Simulation summary

wurtzite AlN, Sb dopant on a N site (SbN), charge -1, spin 1/2, about Cs symmetry, nucleus: N with 4 Al at 1.86 to 1.93 Å, 1.93 Å from the atom with the most spin
functional: DD-PBE0 on HSE06 geometries
isotropic part of the nitrogen-14 hyperfine tensor: 26.2 MHz
nitrogen-14 anisotropic hyperfine parameter (A∥ − a)/2: 1.42 MHz
¹⁴N quadrupole coupling constant e²qQ/h: -0.73 MHz
∫(ρ↑ − ρ↓) dV over the atom's Voronoi cell: 0.038 electrons